First-principles data

Task: estimate the r²SCAN+rVV10 result for a substrate-free Hf0.5Zr0.5O2 film 8 cation layers thick, cut parallel to the (112) plane of the tetragonal P42/nmc crystal (hkl for a 3.6 × 3.6 × 5.2 Å cell, Hf/Zr planes alternating, 1 × (O → NH) per face per 37 Å²) (remark: not checked against measurements; it may have no barrier to the lower form; only metastable).
Answer: average metal–oxygen bond distance for surface O bonded to 3 cations 2.15 Å, average Bader charge of surface O_3c -1.33 e, mean d(M–OH) for surface OH bonded to 1 cation 2.15 Å and net Bader charge averaged over surface OH units each bonded to 1 metal ion -0.73 e

Q: What does r²SCAN+rVV10 give for a free-standing (111) slab of polar orthorhombic (Pca21) HfO2 with 10 cation layers (4 adsorbed H2O per face in a 45 Å² cell, negative face given 1 H⁺ taken from the positive face, polar direction c) (remark: not checked against measurements)?
A: The mean d(M–O_3c) at the P⁻ surface is 2.11 Å, the mean Bader charge qB of oxygen with 3 cation neighbours at the negatively polarised face is -1.32 e, the mean d(M–O_4c) at the P⁻ surface is 2.16 Å, the mean Bader charge qB of oxygen with 4 cation neighbours at the negatively polarised face is -1.33 e, the mean bond distance to the cation for 1-coordinate OH on the negatively polarised face is 2.16 Å and the average net Bader charge of 1-fold cation-coordinated OH at the negative polar surface is -0.69 e.